{"formula": "Cu₂HgSiTe₃Se", "sg": "Cm", "case": "hole-type charge carriers", "xc": "HSE06 with spin–orbit coupling", "Seebeck coefficient (1e+18 cm⁻³ doping, 900 K) [μV K⁻¹]": 175, "Seebeck coefficient (1e+19 cm⁻³ doping, 900 K) [μV K⁻¹]": 383, "Seebeck coefficient (1e+20 cm⁻³ doping, 900 K) [μV K⁻¹]": 222, "Seebeck coefficient (1e+21 cm⁻³ doping, 900 K) [μV K⁻¹]": 104}
{"formula": "Sr₂CdAs₂", "sg": "Cmc2₁", "xc": "r²SCAN+rVV10 and r²SCAN", "square of the largest thickness-shear coupling factor k [%]": 8.7, "largest effective e_31 of a substrate-clamped film [C/m2]": 0.80, "energy-harvesting figure of merit FOM_max [GPa]": 4.5}